DFT results

At the GGA-PBE level, rhombohedral PbSnO$_2$ (lead tin oxide) (R3m) (+1.5% biaxial strain in the (0001) plane) shows an energy relative to the unstrained structure of 2.134 meV per atom and an average in-plane stress (σ$_{xx}$ + σ$_{yy}$)/2 (tensile > 0) of 1.204 GPa.
At the PET-MAD-S 1.6 (machine-learned potential) level, orthorhombic Zn-Bi compound ZnBi (Pbca) (+3% biaxial strain in the (001) plane) shows an energy relative to the unstrained structure of 10.41 meV per atom and an average in-plane stress (σ$_{xx}$ + σ$_{yy}$)/2 (tensile > 0) of 1.995 GPa.
According to GGA-PBEsol, tetragonal ScInN$_2$ (scandium indium nitride) (P4/mmm) (-1% uniaxial strain along [100]) has an energy relative to the unstrained structure of 1.307 meV per atom and an applied uniaxial stress (σ > 0 for tension) of -3.376 GPa.
According to MACE-MPA-0 (machine-learned potential), tetragonal Pt-Fe compound Pt$_3$Fe (P4/mmm) (+2.4% biaxial strain in the (001) plane) has an energy relative to the unstrained structure of 14.95 meV per atom and an average in-plane stress (σ$_{xx}$ + σ$_{yy}$)/2 (tensile > 0) of 6.224 GPa.
At the PET-MAD-S 1.6 (machine-learned potential) level, trigonal MgZn$_3$O$_4$ (magnesium zinc oxide) (P3m1) (-2% uniaxial strain along [0001]) shows an energy relative to the unstrained structure of 1.835 meV per atom and an applied uniaxial stress (σ > 0 for tension) of -2.392 GPa.
At the r²SCAN level, InSb-I (-1.2% uniaxial strain along [111]) shows an energy relative to the unstrained structure of 1.070 meV per atom and an applied uniaxial stress (σ > 0 for tension) of -0.832 GPa.
At the PET-MAD-S 1.6 (machine-learned potential) level, tetragonal Li$_4$Ti$_2$SiGeO$_{10}$ (P$\bar{4}$m2) (+3.6% biaxial strain in the (001) plane) shows an energy relative to the unstrained structure of 15.07 meV per atom and an average in-plane stress (σ$_{xx}$ + σ$_{yy}$)/2 (tensile > 0) of 6.247 GPa.
At the GGA-PBE level, rhombohedral InGaPAs (R3m) (+0.5% biaxial strain in the (0001) plane) shows an energy relative to the unstrained structure of 0.462 meV per atom and an average in-plane stress (σ$_{xx}$ + σ$_{yy}$)/2 (tensile > 0) of 0.648 GPa.
At the SevenNet-0 (machine-learned potential) level, orthorhombic Au-Cu-Sn compound AuCuSn$_8$ (C222) (+1% uniaxial strain along [010]) shows an energy relative to the unstrained structure of 0.233 meV per atom and an applied uniaxial stress (σ > 0 for tension) of 0.291 GPa.
At the PBE+D3(BJ) level, WMoS2Se2 (P-6m2) (-4.5% biaxial strain in the (0001) plane) shows an energy relative to the unstrained structure of 67.98 meV per atom and an average in-plane stress (σ$_{xx}$ + σ$_{yy}$)/2 (tensile > 0) of -13.99 GPa.
At the LDA level, rhombohedral Ge$_3$Si$_3$N$_8$ (R3) (+1.6% biaxial strain in the (0001) plane, other dimensions held) (remark: doubtful) shows an energy relative to the unstrained structure of 8.771 meV per atom.
According to GGA-PBEsol, GaAlN2 (P3m1) (+1.5% uniaxial strain along [1-100], other dimensions held) has an energy relative to the unstrained structure of 2.647 meV per atom and an applied uniaxial stress (σ > 0 for tension) of 5.329 GPa.